DFT results

| Crystal | Space group | System | Functional | Remark | Result |
|---|---|---|---|---|---|
| CrCo$_2$Ge | P4/mmm | +1.6% biaxial strain in the (110) plane | DFT-PBEsol | - | lattice parameter a 3.923 Å; c-axis lattice parameter 3.018 Å; calculated density 8.675 g/cm3; average nearest-neighbor distance 2.475 Å; shortest Co–neighbor distance in the first coordination shell 2.475 Å; maximum distance from Co to its first-shell neighbors 3.018 Å |
| RuCo$_2$Ni$_2$Al$_5$ | R3m | - | PBEsol+DMFT | - | maximum long-time d-shell magnetic moment in the paramagnetic phase 0.452 Bohr magnetons; largest instantaneous d-electron local moment 1.357 Bohr magnetons; quasiparticle mass renormalization 1.509 |
| ordered AgTe$_{0.25}$Se$_{0.25}$S$_{1.5}$ | P1 | - | DFT-PBEsol | - | ΔE$_f$ -0.01 eV atom⁻¹ |
| Zr2MnZn | P4/mmm | - | PET-OMat-S (machine-learned potential) | - | ΔE$_f$ -0.15 eV atom⁻¹ |
| ScInC3N6 | Cm | - | DFT-PBEsol | - | volume 11.2 Å^3/atom |
| Y5AsSe4 | Immm | on the lattice of Sc5AsSe4 | DFT-HSE06 | - | density of states N(E) averaged over approximately E$_F$ ± 0.2 eV 0.317 states/eV per atom |
| ordered Sc$_{0.125}$Al$_{0.75}$Ga$_{0.125}$N | P3m1 | - | PET-MAD-S 1.6 (machine-learned potential) | - | bulk modulus 187 GPa |
| RbInTe | Cmcm | on the lattice of KInTe | DFT-HSE06 | - | calculated band-gap energy 0.42 eV |
| cinnabar (HgS) | P3$_2$21 | +1.5% biaxial strain in the (11-20) plane, other dimensions held | SevenNet-0+D3(BJ) (machine-learned potential) | - | energy relative to the unstrained structure 2.182 meV per atom; average in-plane normal stress (+ tensile, − compressive) 0.932 GPa |
| In2Al3As4P | I-4m2 | - | SCAN | - | calculated band-gap energy 1.35 eV |
| orthorhombic MgSiN2 | Pna21 | at 4 GPa | DFT-HSE06 | - | photon energy at which the absorption coefficient reaches 10 μm⁻¹ 6.906 eV; reflectance at 589 nm 10.41 %; index of refraction at 589 nm 1.952; extinction coefficient k at 589 nm 0.000; index of refraction at 193 nm 2.473; extinction coefficient k at 193 nm 0.032 |
| ordered Sc$_2$MnFeSi$_{1.5}$Ge$_{0.5}$ | Pm | +3% biaxial strain in the (010) plane | vdW-DF2 | - | net spin moment 0.53 μB per atom |
| Mn$_3$B$_4$ | Immm | -1% biaxial strain in the (010) plane | DFT-r2SCAN | - | net spin moment 0.91 μB per atom |
| ZrIrCuAl | P4$_2$/mmc | - | DFT-r2SCAN | - | calculated density 9.960 g/cm3; average nearest-neighbor distance 2.737 Å |
| MnFePb2 | P4/mmm | - | PBEsol+SOC | - | density of states N(E) averaged over approximately E$_F$ ± 0.2 eV 0.956 states/eV per atom; max. atomic spin moment m$_s$ 3.599 Bohr magnetons; max. abs. orbital moment on a single atom 0.190 Bohr magnetons |
| MgPtF$_6$ | P-31c | - | DFT-PBEsol | - | volume 12.2 Å^3/atom |
| RbAlBiH | P3m1 | - | MACE-MPA-0 (machine-learned potential) | - | volume 28.8 Å^3/atom |
| MgAg$_2$SnS$_4$ | I-42m | - | DFT-HSE06 | - | calculated band-gap energy 1.67 eV |
| MnZn | P4/mmm | - | MACE-MPA-0 (machine-learned potential) | - | bulk modulus 104 GPa |
| Se$_2$O | C2 | - | r2SCAN+D3(BJ) | - | volume 20.0 Å^3/atom |
| CS$_2$ | Cmce | -1.6% biaxial strain in the (001) plane | HLE16 | - | photon energy at which the absorption coefficient reaches 10 μm⁻¹ 3.731 eV; reflectance at 589 nm 12.49 %; index of refraction at 589 nm 2.093; extinction coefficient k at 589 nm 0.000; index of refraction at 193 nm 1.028; extinction coefficient k at 193 nm 0.004 |
| Au$_3$Ag$_4$ | Immm | - | DFT-r2SCAN | - | density of states N(E) averaged over approximately E$_F$ ± 0.2 eV 0.252 states/eV per atom |
| SmMn$_2$Ga$_2$ | I4/mmm | - | DFT-PBEsol | not the ground state | calculated density 7.561 g/cm3; average nearest-neighbor distance 2.592 Å; lattice parameter a 3.974 Å; c-axis lattice parameter 11.12 Å; Ga-site bond length averaged over the 5 nearest neighbours 2.500 Å |
| delafossite AgAlO$_2$ | R-3m | +0.75% uniaxial strain along [11-20] | DFT-PBEsol | - | electron effective mass 0.50 m_e |